Formula & Symmetry & Case & Method & Remark & Result \\
\hline
(110)-oriented silicon in which every top surface atom carries one H atom & - & etch step (*Si)(*SiH)2SiH + H2O(g) + H2O(g) → (*SiH)2SiH(OH) + *SiH + H2O(g) (H2O breaking the Si-Si back bond, with a second H2O as the proton's relay), 1.25 nm² slab model & HSE06-D3(BJ)//r2SCAN+rVV10 & r2SCAN+rVV10 missed its lab check on barriers; a higher saddle may lie on the way; a lower path may exist; the saddle covers only a later part of the step; the saddle covers only part of the step & reverse barrier height measured from the adsorbed product state 1.65 eV \\
wurtzite AlN & P63mc & nitrogen vacancy adjacent to aluminum-site zinc, charge -1, spin 1/2, about Cs symmetry, nucleus: Al with 3 N at 1.88 to 1.91 Å, with the most spin & DFT-HSE06 & the isotropic part lacks core polarization & ²⁷Al Fermi contact coupling A_iso 298 MHz; ²⁷Al dipolar hyperfine coupling b (A∥ = a_iso + 2b) 19.0 MHz \\
slab of Si0.5Ge0.5(100)-(2×1) with one Cl at each end of every surface dimer & - & one impact of a neutral 25 eV Ar atom, normal incidence, impact parameter 0.53 Å to Cl (2.0 Å above the top) and 1.22 Å to Ge (at the top), slab at 0 K & r2SCAN molecular dynamics & the slab is thin for this impact; one trajectory, not a mean & maximum depth d_max of Ar below the topmost host atom (negative above it) -2.91 Å \\
amorphous In-Ga-Zn-O (In:Ga:Zn = 4:2:3) & - & In atom (bonded to 5 O; 3.38 Å from the defect) at an O vacancy (charge +2; the missing O was bonded to 4 In; nearest metals In at 2.3 Å, In at 2.5 Å, In at 2.6 Å, Zn at 3.2 Å and In at 3.4 Å) & DFT-r2SCAN & such values missed their lab check, which had only other elements; a learned potential made the glass; the sign means little, as η is near 1 & ¹¹⁵In C_Q -355 MHz; η (EFG) 0.96 \\
amorphous Na2Si2O5 & - & reaction Na-O + NH3 → Na-NH2 + H-O of one molecule with one Na-O bond, mean over 3 typical bonds & rev-vdW-DF2 on r2SCAN+rVV10 geometries & barely checked against measurements; a learned potential made the glass; probably about 0.2 eV too low, to judge by coupled cluster on molecules; the search is unsure in glasses with a metal; many such bonds gave no path; at some sites the attacked bond doesn't fully break; a higher saddle may lie on the way; at some sites it includes a lasting rearrangement of the glass & TS energy (relative to the isolated molecule and bare glass) 1.95 eV \\
gaseous LaCl2(OSiMe3) & - & name: dichloro(trimethylsiloxo)lanthanum & binary-encounter-Bethe (BEB) theory on Hartree-Fock orbitals with an ωB97M-V threshold & not checked against measurements & electron-impact ionization rate constant (Maxwellian EEDF, Te = 2 eV) 4.9e-16 m³/s; electron-impact ionization rate constant (Maxwellian EEDF, Te = 3 eV) 4.5e-15 m³/s; electron-impact ionization rate constant (Maxwellian EEDF, Te = 5 eV) 3.1e-14 m³/s; electron-impact ionization rate constant (Maxwellian EEDF, Te = 10 eV) 1.7e-13 m³/s \\
ferroelectric o-phase (Pca21) HfO2 (001) layer between two grounded W (110) contacts & - & 8 cation planes thick, bcc W strained to fit the film, abrupt single-domain model, polarization counted from cubic fluorite, with 1/2 O removed for each outermost cation at its top interface, polarized away from the top interface & r2SCAN+rVV10 & not checked against measurements & top-interface n-type SBH change from its stoichiometric value -0.03 eV \\
4H-SiC & - & silicon-site phosphorus adjacent to carbon-site phosphorus, 4H polytype, charge 0, Cs symmetry, local vibrational mode: the 2nd highest of 3, mostly of atoms other than the defect's P, in a phonon gap & DFT-r2SCAN & its lab check passed, but had no case like this & change in harmonic vibrational frequency when carbon-13 replaces one carbon-12 atom 1.82 Å from the defect's phosphorus -7.1 1/cm \\
layered hexagonal phase of AlN containing beryllium at 25% and tin at 25% of the cation sites, constrained to stay flat & - & zero external stress, random alloy modelled by one Al24Be12Sn12N48 SQS & r2SCAN+rVV10 & - & effective coordination number of Al 3.8; mean bond length of aluminum atoms 1.910 Å; effective coordination number of Be 2.9; mean bond length of beryllium atoms 1.726 Å; effective coordination number of Sn 4.3; mean bond length of tin atoms 2.070 Å \\
ferroelectric o-phase (Pca21) ZrO2 (001) layer between two grounded W (110) contacts & - & 8 cation planes thick, bcc W strained to fit the film, abrupt single-domain model, polarization counted from cubic fluorite, with 1/2 O added and 1/2 H added for each outermost cation at its top interface, at the top electrode & RPBE on r2SCAN+rVV10 geometries & the same calculation in r2SCAN+rVV10 missed its lab check; includes any change in the interface's bonding & electron barrier with polarization pointing away from the electrode minus that with it pointing toward the electrode 0.05 eV \\
zircon-type ZrSiO4 & - & hydrogen interstitial adjacent to zirconium-site lanthanum, most stable geometry for each charge state & HSEsol & the pair may not be bound; not checked against measurements & (0/2−) defect level above the top of the valence band 5.04 eV; rate of change with pressure of ET − EV for the (0/-2) level 5 meV/GPa; pressure coefficient of the depth of the (0/-2) charge transition level below the conduction band edge 21 meV/GPa \\
amorphous In-Ga-Zn-O (In:Ga:Zn = 2:3:1) & - & In atom (bonded to 5 O; 3.87 Å from the defect) at an O vacancy holding one H (charge -1; as H on metal; the missing O was bonded to 2 In, 1 Ga and 1 Zn; nearest metals In at 2.1 Å, Zn at 2.1 Å, Ga at 2.3 Å, In at 2.9 Å and Ga at 3.4 Å) & DFT-r2SCAN & such values missed their lab check, which had only other elements; a learned potential made the glass; it may ionize in a larger cell; metals trap two of the electrons, and in HSE06 such forms are almost never as stable as charge +1 & ¹¹⁵In C_Q 194 MHz; η (EFG) 0.27 \\
InMe3 adsorbed on fluorinated bixbyite Y2O3(111), with 9.3 F per nm² & - & coverage 0.52 per nm², intact & r2SCAN+rVV10 & one of several forms of this termination & shortest adsorbate–surface C–Y distance 2.98 Å; shortest adsorbate–surface In–O distance 2.22 Å; largest Δr(In–C) upon adsorption 0.061 Å \\
TiSi2O6 glass & - & one NH3 molecule, most stable site in a single supercell, center 2.28 Å from the nearest unperturbed host atom, shortest guest–host distance d(N–Si) = 1.95 Å & rev-vdW-DF2 on r2SCAN+rVV10 geometries & not checked against measurements; a learned potential made the glass & insertion energy (from the gas phase, negative when bound) -0.98 eV \\
α-cristobalite SiO2(101) with a single-silanol density of 4.9 nm⁻² & - & band of the bend of OH bonded to Si (mixed with the Si-O stretch of OH bonded to Si; motion of the slab's own bonds; the 5th highest in wavenumber of 6 such; one mode per cell) at the reacting site before the step Si-O-H* + HfCl4 → Si-O-HfCl3* + HCl (earlier: SiCl4 binds at O-H and loses Cl as HCl, then H2O replaces the grafted group's Cl with OH, releasing HCl (three times)), A_cell = 1.6 nm² & rev-vdW-DF2 & not checked against measurements & per-cell infrared absorption intensity for light polarized normal to the surface 23 km/mol \\
N_O near the a-Al2O3/a-InGa3Zn2O8 interface & - & a-InGa3Zn2O8 side, 0.2 Å from interface 1, local coordination 1 Al + 1 Ga + 1 Zn & TASK & one site in one model; the glass itself may hold the carrier; includes a wider rearrangement of the stack; not converged with the cell's size; the same calculation in HSE06 missed its lab check & (+2/0) charge transition level above the VBM of amorphous InGa3Zn2O8 0.90 eV \\
rutile TiO2 with 1 Sr for Ti and 2 Ta for Ti in 16 formula units & - & lowest arrangement found, stress-free, space group P1, the ideal rutile cell's axes a ≤ b & DFT-PBEsol & the same calculation in r2SCAN+rVV10 missed its lab check; the rutile cell can't hold a distortion that may lower it; the cell is polar, so this may be a frozen ferroelectric's response; undoped rutile TiO2 comes out much too soft & ω_soft (E ∥ a) 50 1/cm; wavenumber of the soft transverse optical phonon polarised along b 50 1/cm; ω_soft (E ∥ c) 72 1/cm; relative contribution of the soft mode to the lattice dielectric constant along a 0.16; b-axis soft-mode contribution normalized to the b-axis ionic dielectric constant 0.11; fractional soft-mode contribution to ε_ion along c 0.13 \\
Ta5N6 & P63/mcm & nitrogen-site cadmium & RPBE on r2SCAN geometries & not checked against measurements & defect formation energy of dissolved Cd, chemical potentials set by bulk Cd and N2 5.07 eV \\
Cu2Al3 & P-3m1 & free-standing 1.23 nm thick (11-20) film, 6-layer slab & RPBE on rescaled r2SCAN geometries & this method missed its lab check on elements' work functions & work function 4.35 eV \\
bare θ-TaN(0001), ending in Ta & - & C atom (in C4H12NSi; bonded to 3 H and Si, and to Ta of the surface) of reacted SiMe3(NMe2) (split into C4H12NSi (on Ta), CH2 (on Ta) and H (on Ta)), at a coverage of 1.12/nm² & r2SCAN+rVV10 & the surface is metastable, as it has a lower form; other products may be lower & d_min(C–H) 1.09 Å; C-H bond length (max) 1.13 Å; interatomic distance between bonded C and Si atoms 1.91 Å; interatomic distance of the C-Ta bond (adsorbate to substrate) 2.66 Å; z coordinate relative to the highest non-hydrogen atom of the slab without adsorbate 2.7 Å \\
Al3O3N glass & - & one Ne atom, at one cell's bottleneck, in a ring of 6 Al, 3 N and 3 O atoms, centred 1.12 Å from the nearest atom of the undisturbed glass, closest contact Ne to Al 2.12 Å & r2SCAN on r2SCAN+rVV10 geometries & not checked against measurements; a learned potential made the glass; bonds of the glass change; the top is approximate, as no saddle converged & ETS − E_gas for permeation (TS: highest point of the easiest path through the glass, gas: free-gas reference state) 3.62 eV; diffusion activation energy ED (maximum along the most favourable pathway through the glass, measured from the most stable site) 2.92 eV \\
monoclinic HfO2(-111) hydroxylated to 2.3 bridged and 2.3 terminal OH groups/nm² & - & Si atom (in I3Si; bonded to 3 I, and to O of the surface) of reacted SiI4 (split into I3Si (on Hf and O) and I (on Hf)), at a coverage of 0.76/nm² & r2SCAN+rVV10 & other products may be lower & d_min(Si–I) 2.42 Å; Si-I bond length (max) 2.46 Å; interatomic distance of the Si-O bond (adsorbate to substrate) 1.60 Å; z coordinate relative to the highest non-hydrogen atom of the slab without adsorbate 1.0 Å \\
amorphous In-Ga-Zn-O (In:Ga:Zn = 3:2:1) & - & In atom (with a share of the trapped electrons; neighbours O at 2.11, 2.13 and 2.18 Å; nearest metal In at 2.88 Å; 3.01 Å from the defect) at interstitial H (charge -1; as a hydroxyl; nearest metals Ga at 2.6 Å, In at 2.7 Å, In at 2.8 Å, In at 3.0 Å and In at 3.4 Å) & DFT-r2SCAN & such values missed their lab check, which had only other elements; a learned potential made the glass; it may ionize in a larger cell; metals trap two of the electrons, and in HSE06 such forms are almost never as stable as charge +1 & ¹¹⁵In C_Q 158 MHz; η (EFG) 0.32 \\
the gas-phase reaction Hf(MeCp)2(CH3)2 + Si(OH)(CH3)(OSiH3)2 → Hf(OSi(CH3)(OSiH3)2)(MeCp)2(CH3) + CH4 & - & second reactant: a molecular model of a silanol beside a methyl; surface modeled: a low-k organosilicate & PBE0-D3(BJ)//ωB97X-D3(BJ) & not checked against measurements & ΔHr(T = 298 K) -208.7 kJ mol⁻¹ \\
amorphous indium-gallium oxide (2:1 In:Ga) & - & O atom (bonded to 1 In and 2 Ga at 1.83 to 2.31 Å), quenched, defect-free, sample ID 4 & r2SCAN with semicore states & such values missed their lab check; a learned potential made the glass & ¹⁷O NMR quadrupolar coupling parameter C_Q 5.17 MHz \\
N2 adsorbed on Si-terminated tetragonal WSi2(112) precovered with 14.5 Si per nm² & - & 1.24 nm² cell & rev-vdW-DF2 & the surface itself rearranges; the layer rearranges into a lower form than its reference; an adsorbed state may be short-lived; the search may have missed a lower arrangement of the layer & Bader charge on the adsorbate (net) -0.03 e; Δφ on adsorption 0.04 eV; largest harmonic frequency of the adsorbed species 2336 1/cm \\
antiferrodistortive SrTiO3 & - & titanium-site nickel, charge -2, spin 1, about C4h symmetry, nucleus: Ti with 6 O at 1.82 to 2.05 Å, 3.85 Å from the atom with the most spin, mean of 6 alike & r2SCAN on HSE06 geometries & hardly checked against measurements for such a metal; some of the distortion may be the host's own; in a test radical the isotropic part was over 25% off the all-electron value & ⁴⁷Ti Fermi contact term a_iso -2.92 MHz; axial component of the ⁴⁷Ti hyperfine tensor, (A∥ − a_iso)/2 -0.38 MHz \\
O vacancy with added NH near the interface of nitrided SiO2 on the polar faces of 4H-SiC & - & Si-face (0001) 4H-SiC/nitrided a-SiO2 interface 1, 0.9 Å on the SiO2 side & HISS & one site in one model; the passivant doesn't stay bonded at the defect; includes a wider rearrangement of the stack; not checked against measurements & BE relative to a free NH radical (positive = bound), charge state 0 initial and final 6.67 eV; binding energy (positive if bound) relative to a free NH radical (Fermi level at mid-gap of 4H-SiC) 6.67 eV \\
bond scission in SiClCH3* yielding SiCH3* + Cl* on Si-terminated HfSi(210) (axes chosen so that b < c < a) & - & - & rev-vdW-DF2 & not checked against measurements & surface reaction energy ΔE, each adsorbate in its own cell 0.12 eV \\
InGaZnO4 in the amorphous phase & - & O atom (bonded to 1 In, 2 Ga and 1 Zn; to 1 In and 2 Ga without the defect; 3.10 Å from the defect) at an O vacancy with one H 2.3 Å away (charge -1; as H on metal; the missing O was bonded to 1 In and 2 Ga; the metals nearest to the vacant site are Ga at 1.5 Å, Zn at 1.6 Å, Zn at 2.3 Å, Ga at 2.5 Å and Ga at 3.0 Å) & DFT-r2SCAN & not checked against measurements; a learned potential made the glass; metals trap two of the electrons, and in HSE06 such forms are almost never as stable as charge +1; without the cell's charged background, about 0.2 eV higher per unit of positive charge; with the core hole its sign may differ & ΔEB(O 1s, initial state) with respect to the pristine-film O average 0.29 eV; defect-induced initial-state shift in the O 1s binding energy of the same atom -0.25 eV \\
step MoO2Br2* + Zn* → MoO2Br* + ZnBr* on Mo(110) with a preadsorbed Zn coverage of 14.3 nm⁻² & - & lateral cell area: 1.12 nm² & harmonic transition-state theory on optB88-vdW//rev-vdW-DF2 & the same calculation in rev-vdW-DF2 missed its lab check on clean surfaces' barriers; may be too fast, as any rise to the separated fragments isn't counted & lg(kf/s⁻¹) at 200 °C, site-normalised, unit coverages 13.0; lg(kf/s⁻¹) at 300 °C, site-normalised, unit coverages 13.1; lg(kf/s⁻¹) at 400 °C, site-normalised, unit coverages 13.1 \\
(2×1)-reconstructed Ge(100) with SH/H-capped dimers (one of each per dimer), every SH on the same side of the row & - & etch step (*Ge)2(*GeH)Ge(SH) + H2O(g) + H2O(g) → (*Ge)2(*GeH)Ge(OH) + H2O(g) + H2S(g) (H2O replacing SH, with a second H2O as the proton's relay), site Ge with starting Ge–S and Ge–Ge distances of 2.26 and 2.45, 2.46, 2.50 Å, cell 1.28 nm² & transition-state theory on HSE06-D3(BJ)//r2SCAN+rVV10 & r2SCAN+rVV10 missed its lab check on barriers; the products lie above the transition state & log10 of the unimolecular rate constant in s⁻¹ at 25 °C, adsorbed state to transition state -9.0; log10 of the unimolecular rate constant in s⁻¹ at 250 °C, adsorbed state to transition state -0.2; log10 of the unimolecular rate constant in s⁻¹ at 600 °C, adsorbed state to transition state 4.4 \\